Computed values

Within HSE, Ir on the Nb site (IrNb) in KNbO$_3$ (#6) (1 in 6) (remark: doubtful: the cell isn't fully relaxed) is found to have a calculated widest gap near the Fermi level of 1.600 eV, a calculated gap between filled and empty levels of 1.600 eV, a net spin moment of the cell of 2 μB and a largest spin moment on one atom of 0.878 μB.